Computed values

Within r2SCAN, La2Co2Al2C (C2/m) is found to have an average QTAIM atomic volume of La of 22.8 Å3, an average QTAIM atomic volume of Co of 21.1 Å3, an average QTAIM atomic volume of Al of 16.1 Å3 and an average QTAIM atomic volume of C of 13.3 Å3.
Within r2SCAN+U, Al₂V₄O₉ (C2/c, #15) is found to have an average QTAIM atomic volume of Al of 3.2 Å3, an average QTAIM atomic volume of V of 7.9 Å3 and an average QTAIM atomic volume of O of 11.8 Å3.
Rh5IrPt6 (Immm) was studied in r2SCAN, where its average QTAIM atomic volume of Rh equals 13.4 Å3, its average QTAIM atomic volume of Ir equals 14.9 Å3 and its average QTAIM atomic volume of Pt equals 15.4 Å3.
Within r2SCAN, Au₃AlBi₂ (Pm, #6) is found to have an average QTAIM atomic volume of Au of 24.4 Å3, an average QTAIM atomic volume of Al of 7.9 Å3 and an average QTAIM atomic volume of Bi of 25.6 Å3.
Mg₅Zr₃ (Cmmm, #65) was studied in r2SCAN, where its average QTAIM atomic volume of Mg equals 11.0 Å3 and its average QTAIM atomic volume of Zr equals 41.6 Å3.
Within r2SCAN, Ni₇GaSi₂ (I4/mmm, #139) is found to have an average QTAIM atomic volume of Ni of 12.0 Å3, an average QTAIM atomic volume of Ga of 11.5 Å3 and an average QTAIM atomic volume of Si of 10.5 Å3.
Within r2SCAN+rVV10, SrAu₂Bi₃ (C2/m, #12) is found to have an average QTAIM atomic volume of Sr of 18.2 Å3, an average QTAIM atomic volume of Au of 26.6 Å3 and an average QTAIM atomic volume of Bi of 32.1 Å3.
Within r2SCAN, Rh₄Sn₃Te (Pm, #6) is found to have an average QTAIM atomic volume of Rh of 18.4 Å3, an average QTAIM atomic volume of Sn of 18.1 Å3 and an average QTAIM atomic volume of Te of 21.1 Å3.